DFT results

According to PBEsol, a sheet of CdPbSn2Cl8 (remark: doubtful: it includes the strain energy of another functional's geometry) has an E_mix (reference: PbSnCl4 and CdSnCl4 sheets of the same type) of 1.444 meV per atom.